Calculations on the reaction Rh(CH2CHCHCH2)(Cp)* → Rh(Cp)* + CH2CHCHCH2* on Rh(211) precovered with 7.3 CO per nm² (1.78 nm² cell) with rev-vdW-DF2 (remark: the saddle has no imaginary mode on a rigid slab; a lower path may have been missed) yield a Rh-C distance in the transition state (breaking bond) of 3.42 Å, a net Bader charge on the adsorbate in the transition state of 0.65 e and a zero-point correction to the forward barrier of 0.01 eV.